Simulation summary

Q: What does LDA on rescaled PBEsol geometries give for a large monolayer island on the (111) surface of Pt (Fm-3m) (0 K equilibrium island shape from the energies of the close-packed square-microfaceted A step, the close-packed triangular-microfaceted B step and the open step parallel to [11-2], unreconstructed) (remark: the same calculation in r2SCAN+rVV10 missed its lab check)?
A: The greatest island width divided by narrowest island width is 1.15, the proportion of the island's total edge length formed by A-type steps is 31 %, the island perimeter fraction L_B/L_total of B steps is 69 % and the proportion of the island's total edge length formed by [11-2]-oriented open steps is 0.0 %.

Task: estimate the PBEsol result for a large monolayer island on the (0001) surface of Co (P63/mmc) (unreconstructed, Wulff shape at 0 K from the alternating A and B close-packed steps and the open step along [1-100]) (remark: the same calculation in r2SCAN+rVV10 missed its lab check).
Answer: greatest island width divided by narrowest island width 1.11, share of the island's perimeter taken by the close-packed steps (A and B in turn) 84 % and proportion of the island's total edge length formed by [1-100]-oriented open steps 16 %